Calculated properties

Crystal	Symmetry	System	Functional	Remark	Calculated bandgap [eV]
monoclinic Mg2MnO6W	P21/c, no. 14	spins ferromagnetic	DFT (r2SCAN)	doubtful	0.72
orthorhombic GeLaMn	Pmmn, no. 59	spins 90° spiral	DFT (r2SCAN)	-	0.00
tetragonal AlEuIn2Mn	P4/mmm, no. 123	-	hybrid DFT (HSE06)	-	0.00
trigonal AlGaO6W	P-31c, no. 163	-	DD-RSH-CAM	-	4.74